{"compound": "YGa", "space_group": "Cmcm", "method": "DFT (PBEsol)", "lowest optical-branch frequency at the BZ center (negative for an imaginary mode) [cm^-1]": 98.00, "electron-phonon coupling constant λ": 0.424, "conduction-electron mean free path at 300 K [nm]": 3.382}
{"compound": "Pb₂CdS₃", "space_group": "Immm, no. 71", "system": "+4.5% equibiaxial strain in (001), other strain components zero", "method": "DFT (r2SCAN)", "lowest optical-branch frequency at the BZ center (negative for an imaginary mode) [cm^-1]": -92.67, "mean electronic dielectric constant ε∞": 10.96, "zero-frequency electronic refractive index (directional average)": 3.311}
{"compound": "AuBiO4", "space_group": "I-4", "method": "PET-MAD-S 1.6 (machine-learned potential)", "lowest optical-branch frequency at the BZ center (negative for an imaginary mode) [cm^-1]": 128.9}
{"compound": "Bi₂Sb₂SSeTe₄", "space_group": "Cm, no. 8", "system": "uniaxial [001] strain of +2%", "method": "MACE-MPA-0+D3(BJ) (machine-learned potential)", "lowest optical-branch frequency at the BZ center (negative for an imaginary mode) [cm^-1]": 42.08}
{"compound": "Hf₂NSe", "space_group": "R3m, no. 160", "method": "DFT (PBEsol)", "lowest optical-branch frequency at the BZ center (negative for an imaginary mode) [cm^-1]": 115.8, "ρab (phonon-limited, 300 K) [μΩ-cm]": 55.03, "c-axis electron-phonon resistivity at 300 K [μΩ-cm]": 49.28, "electron-phonon coupling constant λ": 1.489, "conduction-electron mean free path at 300 K [nm]": 2.200}
{"compound": "CdIr₂Sn₂", "space_group": "P3̄m1, no. 164", "system": "ε_biax = +2% in the (0001) plane", "method": "DFT (PBEsol)", "lowest optical-branch frequency at the BZ center (negative for an imaginary mode) [cm^-1]": 73.61}
{"compound": "Pd₄S", "space_group": "P4̄2₁c, no. 114", "system": "uniaxial [110] strain of +1%", "method": "DFT (PBEsol)", "lowest optical-branch frequency at the BZ center (negative for an imaginary mode) [cm^-1]": 60.46}
{"compound": "Ca5Pd", "space_group": "P-62m", "method": "hybrid DFT (HSE06)", "lowest optical-branch frequency at the BZ center (negative for an imaginary mode) [cm^-1]": -47.12}
{"compound": "SO₃", "space_group": "P2₁/c, no. 14", "system": "shear strain of +3% between the [001] and [010] directions", "method": "rVV10", "lowest optical-branch frequency at the BZ center (negative for an imaginary mode) [cm^-1]": 46.06}
{"compound": "HfFeGa₅", "space_group": "P4/mmm, no. 123", "method": "hybrid DFT (HSE06)", "lowest optical-branch frequency at the BZ center (negative for an imaginary mode) [cm^-1]": 100.3}
{"compound": "NaGaAs", "space_group": "C2/m, no. 12", "system": "ε_biax = -2% in the (001) plane", "method": "hybrid DFT (HSE06)", "lowest optical-branch frequency at the BZ center (negative for an imaginary mode) [cm^-1]": 81.04}
{"compound": "TaNbSiGe", "space_group": "Pmm2", "method": "hybrid DFT (HSE06)", "lowest optical-branch frequency at the BZ center (negative for an imaginary mode) [cm^-1]": 132.7}
{"compound": "Zr₄PtCu", "space_group": "I422, no. 97", "method": "EAM (force field)", "lowest optical-branch frequency at the BZ center (negative for an imaginary mode) [cm^-1]": 76.62}
{"compound": "TiIrRuGe", "space_group": "I4̄m2, no. 119", "method": "DFT (r2SCAN)", "lowest optical-branch frequency at the BZ center (negative for an imaginary mode) [cm^-1]": 106.6}
{"compound": "FeSi₂", "space_group": "P4/mmm, no. 123", "system": "uniaxial [001] strain of +1%", "method": "PET-OMat-S (machine-learned potential)", "lowest optical-branch frequency at the BZ center (negative for an imaginary mode) [cm^-1]": 212.2}
{"compound": "D019 Ti₃Sn", "space_group": "P6₃/mmc, no. 194", "method": "GAM", "lowest optical-branch frequency at the BZ center (negative for an imaginary mode) [cm^-1]": 102.6}